DFT results

crystal & space group & system & method & result \\
\hline
sulvanite-type copper tantalum selenide & - & +1.6% uniaxial strain along [111] & optB88-vdW & volume per atom 23.5 Å3/atom \\
1T-HfS2 & P-3m1 & +3% biaxial strain in the (0001) plane & GW (G₀W₀@LDA) & calculated minimum direct band gap 2.832 eV \\
V3Fe3Co2 & P-4m2 & - & DFT (LDA) & magnetic moment 0.96 μ_B/atom \\
LiScS2 & R3m & - & PET-OMat-S (machine-learned potential) & ΔEf -1.53 eV/atom \\